First-principles data

compound & case & functional & remark & result \\
\hline
a-Al$_{2}$O$_{3}$ with a surface OH coverage of 7.2 per nm² & bis(cyclopentadienyl)dihydridomolybdenum adsorbed on a full inhibitor layer of bis(dimethylamino)dimethylsilane (bound by SiMe2(NMe2)2 + H* → SiC4H12N* + C2H7N; 1.8 per nm²), less one molecule per cell,, 1.11 nm² cell, gas at 10 Pa & transition-state theory on ωB97M-V//r2SCAN+rVV10 & not checked against measurements; one patch of a glass that a learned potential made; the slab has a lower form; with estimated vibrations & log10 θ$_{mol}$,eq (fractional, non-reactive) at 250 °C -2.0 \\
clean (100) surface of TiN & bis(tert-butylimido)bis(dimethylamido)molybdenum adsorbed on a full inhibitor layer of butanethiol (bound by BuSH → C4H9S* + ½ H2; 5.6 per nm²), less one molecule per cell,, 1.78 nm² cell, gas at 10 Pa & transition-state theory on rev-vdW-DF2//r2SCAN+rVV10 & not checked against measurements; its electronic state is in doubt; the reference layer relaxed to a lower form; with estimated vibrations & log10 θ$_{mol}$,eq (fractional, non-reactive) at 250 °C -10.7 \\
a-Si$_{3}$N$_{4}$ slab terminated by NH$_{2}$ (4.3 nm⁻²) and NH (4.3 nm⁻²) & dicarbonyl(methylcyclopentadienyl)(nitrosyl)molybdenum adsorbed on a full inhibitor layer of acetylacetone (enol) (bound by Hacac + NH2* → C5H7O2* + NH3; 3.4 per nm²), 1.16 nm² cell, gas at 10 Pa & transition-state theory on rev-vdW-DF2//r2SCAN+rVV10 & not checked against measurements; one patch of a glass that a learned potential made; the slab has a lower form; with estimated vibrations & log10 θ$_{mol}$,eq (fractional, non-reactive) at 250 °C -9.5 \\
clean Mo(110) & MoO2Cl2 adsorbed on a full inhibitor layer of benzotriazole (bound by benzotriazole → C6H5N3*; 2.0 per nm²), less one molecule per cell,, 1.54 nm² cell, gas at 10 Pa & transition-state theory on optB88-vdW//r2SCAN+rVV10 & not checked against measurements; with estimated vibrations & log10 θ$_{mol}$,eq (fractional, non-reactive) at 400 °C 0.0 \\